- monoclinic C2Cl4S2 [P21/c, #14]: HSE06+D3(BJ) theoretical min. direct gap 4.304 eV